Calculations on molybdenum at an interstitial site in 4H-SiC (4H polytype, neutral) with PBEsol (remark: from a small supercell, whose images affect the defect strongly) yield a Mo–C distance to the 3 nearest C neighbors of 2.19 Å, a Mo–Si distance to the 3 nearest Si neighbors of 2.20 Å, a distance from Mo to each of its 4th through 6th closest C neighbors of 2.30 Å and a distance from Mo to each of its 4th through 6th closest Si neighbors of 2.47 Å.